- orthorhombic CoFeLu₂C₂ (Pmmm): PBEsol (remark: doubtful: the average over energy may be far from the value at the Fermi level itself, and can even change the other way) density of states within about 0.2 eV of the Fermi level 0.653 states/eV per atom
- tetragonal Sc₂GaInN₄ (P4̄2m): PET-OMAD-S+D3(BJ) (machine-learned potential) lowest optical phonon at the zone centre (negative if imaginary) 136.0 cm⁻¹
- V2SbO5 (I41/amd): PBE+U lattice constant a 5.941 Å, lattice constant c 12.97 Å
- triclinic IrNiLi₃O₅ (P1̄): PBE+U energy of formation -1.73 eV per atom